First-principles data

With DFT (r2SCAN), we obtain for an In atom (bonded to 4 O and 1 H; to 5 O without the defect; 2.01 Å from the defect) at an O vacancy holding one H (charge +1; as H on metal; the missing O was bonded to 1 In and 2 Zn; nearest metals Zn at 2.0 Å, In at 2.1 Å, Zn at 2.3 Å, Ga at 2.8 Å and Ga at 3.0 Å) in amorphous-phase InGaZnO4 (remark: such values missed their lab check, which had only other elements; a learned potential made the glass) a ¹¹⁵In quadrupolar coupling constant C_Q of -170 MHz and an electric field gradient asymmetry parameter of 0.74.

Calculations on As incorporated on the Si sublattice adjacent to Al incorporated on the Si sublattice in alpha-quartz SiO2 (charge -1, spin 1/2, about C1 symmetry) with DD-PBE0 on HSE06 geometries (remark: this charge is never the stable one) yield a sum of Al atomic spin populations of 0.00 electrons, a sum of As atomic spin populations of 0.42 electrons, a sum of O atomic spin populations of 0.57 electrons and a sum of Si atomic spin populations of 0.01 electrons.